Computed values

Formula & Symmetry & Case & Theory & Result & experimental value \\
\hline
K3InNb2O8 & P-3m1 & - & DFT-LDA & calculated direct gap E$_{g}$,dir 4.107 eV & - \\
In$_{2}$Cd$_{3}$MgCa$_{6}$ & I4mm, #107 & - & DFT (r2SCAN) & N(E) within ~0.4 eV of E$_{F}$ 0.545 states/eV per atom & - \\
Zn$_{2}$CdS$_{3}$ & P6$_{3}$mc, #186 & - & hybrid DFT (HSE06) & formation energy from the elements -0.85 eV/atom & - \\
HfSH$_{2}$ & R-3m, #166 & - & SCAN+rVV10 & V/N 11.7 Å³/atom & - \\
hexagonal SnFe$_{3}$ & - & +1.2% equibiaxial strain in (0001) & hybrid DFT (HSE06) & N(E) within ~0.2 eV of E$_{F}$ 0.306 states/eV per atom; spin polarisation near the Fermi level -22.23 %; max. atomic spin moment m$_{s}$ 3.094 μB; elastic strain energy 1.950 meV atom⁻¹; mean biaxial stress (tension positive) 1.831 GPa & unstrained SnFe3 (D0_19, P63/mmc): ordered moment = 2.27 μB (for Fe, 77 K) \\
Cd$_{3}$LiTlO$_{4}$ & Cm, #8 & - & DFT (PBEsol) & formation energy from the elements -1.06 eV/atom & - \\
Nb$_{2}$MoTaTi$_{2}$C$_{6}$ & C2, #5 & -0.5% equibiaxial strain in (001) & hybrid DFT (HSE06) & V/N 10.4 Å³/atom & - \\
Ga2AlInP4 & Cm & - & DFT (r2SCAN) & highest Γ-point phonon frequency of the simulation cell 462.8 cm-1; GaAlP$_{2}$–GaInP$_{2}$ mixing energy (C2/m endmembers as reference) 12.08 meV atom⁻¹ & - \\
MoIr2Cu & P4/mmm & - & HSEsol & N(E) within ~0.2 eV of E$_{F}$ 0.606 states/eV per atom; ⟨v$_{F}$⟩ 6.693 10⁵ m/s; Hill shear modulus 144.1 GPa; Young's modulus (Voigt–Reuss–Hill average) 371.8 GPa; elastic constant C$_{11}$ 556.5 GPa; elastic constant C$_{12}$ 143.9 GPa & - \\
SnGe5Si2 & I-4 & - & rev-vdW-DF2 & V/N 24.5 Å³/atom & - \\
VMgAsO$_{2}$F$_{8}$ & Cm, #8 & fixed MgNbVO$_{2}$F$_{8}$ cell & DD-RSH-CAM & calculated direct gap E$_{g}$,dir 7.978 eV & - \\
MgCd2Se3 & P3m1 & - & DFT (r2SCAN) & formation energy from the elements -0.99 eV/atom & - \\